DFT results

L10 PdNi in P4/mmm / MACE-MPA-0 (machine-learned potential) (remark: without LO-TO splitting) / highest-frequency Γ mode without LO–TO splitting 224 1/cm
monoclinic Ag2CuSn in P21/m / SevenNet-0 (machine-learned potential) (remark: without LO-TO splitting) / highest-frequency Γ mode without LO–TO splitting 165 1/cm
monoclinic SnGeSb4Te8 in Cm / PET-OMat-S+D3(BJ) (machine-learned potential) (remark: without LO-TO splitting) / highest-frequency Γ mode without LO–TO splitting 172 1/cm
Mg2HgZn2Te5 in R3m / PET-OMat-S (machine-learned potential) (remark: without LO-TO splitting) / highest-frequency Γ mode without LO–TO splitting 269 1/cm
monoclinic AuCu3Sn4 in C2/m / PBE (remark: without LO-TO splitting) / highest-frequency Γ mode without LO–TO splitting 205 1/cm
Co3Pd in Imm2 / MEAM (force field) (remark: without LO-TO splitting) / highest-frequency Γ mode without LO–TO splitting 327 1/cm
rhombohedral In2SeS in R3m / PET-OMat-S+D3(BJ) (machine-learned potential) (remark: without LO-TO splitting) / highest-frequency Γ mode without LO–TO splitting 260 1/cm
rhombohedral CdHgSTe in R3m / Stillinger-Weber (force field) (remark: without LO-TO splitting) / highest-frequency Γ mode without LO–TO splitting 328 1/cm
rhombohedral Zr2BC in R-3m / AM05 (remark: without LO-TO splitting) / highest-frequency Γ mode without LO–TO splitting 613 1/cm
rhombohedral Li5Bi in R32 / PBE (remark: without LO-TO splitting) / highest-frequency Γ mode without LO–TO splitting 334 1/cm
orthorhombic YScInN3 in Imm2 / SevenNet-l3i5 (machine-learned potential) (remark: without LO-TO splitting) / highest-frequency Γ mode without LO–TO splitting 525 1/cm
TaW6 in Fmmm / EAM (force field) (remark: without LO-TO splitting) / highest-frequency Γ mode without LO–TO splitting 231 1/cm